crystal & symmetry & system & theory & mean radial shift ⟨Δr⟩ of the defect's first neighbours (negative if inward) [Å] & maximum change in position of a host atom [Å] \\
\hline
Suzuki-type Li6VCl8 & - & neutral v_Cl (5-fold site), supercell of 30 atoms & DFT-r2SCAN & 0.024 & 0.167 \\
GaAl5Sb6 & Pm & neutral V_Sb (site 4 of 6), supercell of 24 atoms & DFT-PBEsol & -0.221 & 0.855 \\